Ir₃PdSi₄ (Pm, #6); r2SCAN meta-GGA; elastic constant C11 444 GPa; elastic constant C12 126 GPa; elastic constant C13 126 GPa; elastic constant C22 262 GPa; elastic constant C23 177 GPa; elastic constant C33 365 GPa